Simulation summary

tetragonal AsTa2W2 [P4mm] / r2SCAN meta-GGA / minimum plasma energy ħω_p over all directions: 3.34 eV / maximum plasma frequency over all directions: 4.35 eV / plasma frequency ωp along a: 4.35 eV / plasma frequency along the b axis: 4.35 eV / plasma frequency along the c axis: 3.34 eV / vF (rms): 5.68 10⁵ m/s
monoclinic LiN5Ta3Ti [C2] / r2SCAN meta-GGA / minimum plasma energy ħω_p over all directions: 0.52 eV / maximum plasma frequency over all directions: 1.21 eV / plasma frequency ωp along a: 1.21 eV / plasma frequency along the b axis: 0.79 eV / plasma frequency along the c axis: 0.52 eV / vF (rms): 2.39 10⁵ m/s
tetragonal Al32Ge4Na5 [P-4m2] / r²SCAN+rVV10 / minimum plasma energy ħω_p over all directions: 1.09 eV / maximum plasma frequency over all directions: 7.22 eV / plasma frequency ωp along a: 7.22 eV / plasma frequency along the b axis: 7.22 eV / plasma frequency along the c axis: 1.09 eV / vF (rms): 8.74 10⁵ m/s
NiSbAs [P213] / r2SCAN meta-GGA / minimum plasma energy ħω_p over all directions: 2.32 eV / maximum plasma frequency over all directions: 2.32 eV / plasma frequency ωp along a: 2.32 eV / plasma frequency along the b axis: 2.32 eV / plasma frequency along the c axis: 2.32 eV / vF (rms): 3.65 10⁵ m/s